Calculated properties

K2CdIn7 (P-4m2, tetragonal) was studied in anisotropic Eliashberg theory in r2SCAN, where its superconducting transition temperature from anisotropic Eliashberg theory with the r2SCAN functional equals 0.5 K.